Calculated properties

Task: estimate the HSE result for a (001) film of HfTi2Sb (about 8 Å thick (on the ordered crystal's own axes)).
Answer: computed VBM–CBM gap 0.0 eV